Calculated properties

[HSE06 hybrid DFT] AlB3NAs3 (space group Pm): energy of formation = 0.21 eV per atom
[HSE06 hybrid DFT] PtCs2P2 (space group Cmcm) (remark: doubtful: it includes the strain energy of another functional's geometry): energy of formation = -0.65 eV per atom
[DFT-LDA] VGe (space group P2_13) (remark: doubtful: it includes the strain energy of another functional's geometry): energy of formation = -0.32 eV per atom
[DFT-LDA] GaAl3S4Se2 (space group Cm): energy of formation = -0.95 eV per atom
[PET-OMAD-S (machine-learned potential)] Ga3AlSb3As (space group Cm): energy of formation = -0.15 eV per atom
[rev-vdW-DF2] W3VSe4Te4 (space group Pmm2) (remark: doubtful: it includes the strain energy of another functional's geometry): energy of formation = -0.29 eV per atom
[PET-MAD-S 1.6 (machine-learned potential)] BeNaRb2F6 (space group Fm-3m): energy of formation = -2.79 eV per atom
[HSE06 hybrid DFT] ScZr3Al2 (space group P-4m2) (remark: doubtful: it includes the strain energy of another functional's geometry): energy of formation = -0.26 eV per atom